Within PET-MAD-S 1.6 (machine-learned potential), ordered YSc0.5In1.5N3 in C2 is found to have a formation energy from the elements of -1.0 eV/atom. Within PBE, ZnSnO2 in P4mm (remark: doubtful: it includes the strain energy of another functional's geometry) is found to have a formation energy from the elements of -1.1 eV/atom. Within PBE+D3(BJ), HfSSe in P-6m2 is found to have a formation energy from the elements of -1.3 eV/atom. RbCdI3 in P63mc was studied in PBEsol, where its formation energy from the elements equals -1.1 eV/atom.